First-principles data

YScAs (I4/mmm)
functional: r2SCAN
average Y Bader charge: 1.46 e
average As Bader charge: -2.24 e

Cu₄Zr₂ScSi₄ (Immm, orthorhombic)
functional: r2SCAN
average Sc Bader charge: 1.53 e
average Zr Bader charge: 1.56 e
average Cu Bader charge: -0.39 e
average Si Bader charge: -0.78 e

GaRh₂Mg₂Sc₅ (P4/mbm, tetragonal)
functional: r2SCAN
average Sc Bader charge: 1.37 e
average Mg Bader charge: 0.58 e
average Rh Bader charge: -2.93 e
average Ga Bader charge: -2.15 e

Bi₂TbO₄I (P4/mmm, tetragonal)
functional: r2SCAN
average Tb Bader charge: 2.25 e
average Bi Bader charge: 1.83 e
average O Bader charge: -1.31 e
average I Bader charge: -0.65 e

Am₂Ce₃O₁₀ (C2/m, monoclinic)
functional: r2SCAN
average Ce Bader charge: 2.40 e
average Am Bader charge: 2.40 e
average O Bader charge: -1.20 e

ReBa₃N₄ (Pmn2₁, orthorhombic)
functional: r2SCAN
average Ba Bader charge: 1.26 e
average Re Bader charge: 2.20 e
average N Bader charge: -1.49 e

TcSr₂LiH₆ (P-3m1, trigonal)
functional: r2SCAN
average Li Bader charge: 0.85 e
average Sr Bader charge: 1.47 e
average Tc Bader charge: 0.01 e
average H Bader charge: -0.63 e

tetragonal lead tin fluoride
functional: r2SCAN+rVV10
average Pb Bader charge: 1.64 e
average Sn Bader charge: 1.56 e
average F Bader charge: -0.80 e

Sn₂LaTlCl₈ (P-1, triclinic)
functional: r2SCAN+rVV10
average Tl Bader charge: 0.78 e
average La Bader charge: 2.13 e
average Sn Bader charge: 1.35 e
average Cl Bader charge: -0.70 e

Sn₂SiSe₄ (P2₁/m, monoclinic)
functional: r2SCAN+rVV10
average Sn Bader charge: 0.97 e
average Si Bader charge: 2.25 e
average Se Bader charge: -1.05 e

SnMnAg₂Se₄ (Pmn2₁, orthorhombic)
functional: r2SCAN+rVV10
average Ag Bader charge: 0.33 e
average Mn Bader charge: 1.13 e
average Sn Bader charge: 1.29 e
average Se Bader charge: -0.77 e

C₁₃H₁₂FNO₄ (P-1, triclinic)
functional: r2SCAN+rVV10
average C Bader charge: 0.42 e
average H Bader charge: 0.11 e
average O Bader charge: -1.19 e
average N Bader charge: -1.35 e
average F Bader charge: -0.70 e